First-principles data

V₅Mn₄Fe₂ (P4/mmm) by DFT (r2SCAN) → average energy of a set of vacancies 2.72 eV
Rh₄Sb₃Te₅ (R3) by DFT (r2SCAN) → total magnetic moment per atom 0.00 μB per atom
CrV₂O₄ (I4₁/amd) by DFT (r2SCAN) → E_form -2.37 eV per atom
Ba2TeSe (R-3m) by hybrid DFT (HSE06) → calculated energy band gap 2.39 eV
PrPt₄Tl (I4/mmm) by DFT (r2SCAN) → E_form -0.51 eV per atom
MnPd6Bi (R-3m), (0001) surface by DFT (r2SCAN) → r2SCAN molecular adsorption energy of H₂S -0.44 eV
Ni₂VPb (Cmcm) by DFT (r2SCAN) → E_form 0.00 eV per atom
Li₂Y₂Zr₅N₈ (P3̄m1) by DFT (r2SCAN) → E_form -1.71 eV per atom
NaCrF₆ (110) surface (R3̄) by r²SCAN+U → specific surface energy 0.12 J/m²
TiSi₁₇N₂₄ (100) surface (Pm) by DFT (r2SCAN) → specific surface energy 2.48 J/m²
Ba₂ZnN₂ (110) surface (I4/mmm) by DFT (r2SCAN) (remark: on (110), C next to Ba, H to Ba and N) → activation barrier Ea for dissociative adsorption of CH₄(g) calculated with the r2SCAN functional 0.66 eV, r2SCAN activation energy for dissociation of adsorbed CH₄ 0.81 eV, r2SCAN transition-state energy for CH₄ dissociation 0.66 eV
GeSeS (Pc) by r²SCAN+D4 → E_form -0.34 eV per atom